{"compound": "clean TiN(100)", "system": "Sn atom (bonded to 4 Cl) of intact adsorbed SnCl4, surface concentration Γ = 0.86 nm⁻²", "method": "r2SCAN ΔSCF on r2SCAN+rVV10 geometries", "remark": "not checked against measurements", "work-function-corrected Sn 3d5/2 binding energy shift vs. Sn with 4 bonded Cl neighbours in SnCl₄ vapour (Φ of the adsorbate-free surface added) [eV]": -5.28, "initial-state Sn 3d5/2 binding energy shift (vs. Sn bound to 4 Cl in gaseous SnCl₄, work function of the adsorbate-free surface added) [eV]": -2.90, "final-state (FS) term of the Sn 3d5/2 CLS (ref. Sn bound to 4 Cl in SnCl₄ gas, adsorbate-free surface WF added) [eV]": -2.38}